Calculated properties

According to r2SCAN meta-GGA, Sc2SeS [R-3m] has a phonon-limited resistivity at 300 K of 48 μΩ cm. In the lab, unstrained Ir (fcc, Fm-3m) shows a resistivity of 4.7 μΩ cm (298 K). According to GGA-PBEsol, fcc Ir (-1.5% [111] uniaxial strain) has a phonon-limited resistivity at 300 K of 4 μΩ cm. At the GGA-PBEsol level, Sc6Al2CN [Fm-3m] (+2.4% uniaxial strain along [111], other dimensions held) shows a phonon-limited resistivity at 300 K of 23 μΩ cm. According to GGA-PBEsol, Zr2AgAl2 [P4/mbm] has a phonon-limited resistivity at 300 K of 49 μΩ cm. At the r2SCAN meta-GGA level, CuAg [Fd-3m] (at the lattice parameters of PdAg) shows a phonon-limited resistivity at 300 K of 8 μΩ cm. At the r2SCAN meta-GGA level, HfTi2O [Cmmm] shows a phonon-limited resistivity at 300 K of 23 μΩ cm. According to GGA-PBEsol, TiMo2Ru [I4/mmm] (at the lattice parameters of TiTa2Ru) has a phonon-limited resistivity at 300 K of 35 μΩ cm. At the GGA-PBEsol level, Rh2NiIn4 [I4/mmm] shows a phonon-limited resistivity at 300 K of 17 μΩ cm. According to r2SCAN meta-GGA, La2AuSi3 [P-6m2] has a phonon-limited resistivity at 300 K of 49 μΩ cm. According to r2SCAN meta-GGA, TiMoCu [P4/nmm] (+1.5% isotropic strain within the (100) plane) has a phonon-limited resistivity at 300 K of 14 μΩ cm. At the r2SCAN meta-GGA level, Ti2PtN [R-3m] shows a phonon-limited resistivity at 300 K of 24 μΩ cm. According to r2SCAN meta-GGA, NbZn2Ag [P4/mmm] has a phonon-limited resistivity at 300 K of 13 μΩ cm. According to GGA-PBEsol, AgCu2AlS4 [I-42m] has a phonon-limited resistivity at 300 K of 58 μΩ cm. At the r2SCAN meta-GGA level, YScZnAg [P4mm] (remark: doubtful) shows a phonon-limited resistivity at 300 K of 41 μΩ cm. According to r2SCAN meta-GGA, Ga2NAs [R3m] has a phonon-limited resistivity at 300 K of 49 μΩ cm. At the GGA-PBEsol level, TaNbCN [Imm2] (at the lattice parameters of TaMoCN) shows a phonon-limited resistivity at 300 K of 31 μΩ cm.